Q: What does RPBE//r²SCAN+rVV10 give for the etch step (*NH)(*O)2SiF + H2O(g) → (*O)2SiF(OH)···*NH2 (H2O adding across the Si-N back bond; NH in place of one of the site's O neighbours) on α-cristobalite SiO2(101) with 4.9 single silanols per nm² (1.63 nm² cell) (remark: not checked against measurements)?
A: The energy of adsorption before the reaction step (negative if bound) is -0.33 eV and the reaction energy with the separated reactants as the zero of energy is 0.42 eV.